{"formula": "hydrogen-terminated silicon (110) with one Si-H bond per top-layer atom", "case": "etch step (*Si)(*SiH)2SiH + H2(g) → (*SiH)2SiH2 + *SiH (H2 breaking the Si-Si back bond), 1.25 nm² surface cell", "xc": "transition-state theory on HSE06-D3(BJ)//r²SCAN+rVV10 with a CCSD(T) cluster correction", "remark": "r2SCAN+rVV10 missed its lab check on barriers", "decadic logarithm of the barrier-crossing frequency per vacant site in s⁻¹ from the gas at 1 Torr and 25 °C": -45.4, "decadic logarithm of the barrier-crossing frequency per vacant site in s⁻¹ from the gas at 1 Torr and 250 °C": -23.9, "decadic logarithm of the barrier-crossing frequency per vacant site in s⁻¹ from the gas at 1 Torr and 600 °C": -12.5}
{"formula": "α-cristobalite SiO2(101) with single silanols (one OH per surface Si) at 4.9 per nm²", "case": "reaction O-SiH3* + O3 → O-SiH2(OOOH)* (oxidant's insertion; following O-H* + SiH3(NiPr2) → O-SiH3* + HNiPr2; the grafted Si is bonded to one O of the surface), 1.63 nm² surface cell", "xc": "transition-state theory on ωB97M-V//r²SCAN+rVV10", "remark": "not checked against measurements; one determinant describes ozone poorly", "log10 of the number of barrier crossings per second per free site from the gas at 1 Torr, 100 °C": -2.4, "log10 of the number of barrier crossings per second per free site from the gas at 1 Torr, 200 °C": -1.4, "log10 of the number of barrier crossings per second per free site from the gas at 1 Torr, 300 °C": -0.7, "log10 of the number of barrier crossings per second per free site from the gas at 1 Torr, 400 °C": -0.2, "log10 k_ads→TS (k in s⁻¹) at 100 °C": 4.7, "log10 k_ads→TS (k in s⁻¹) at 200 °C": 6.3}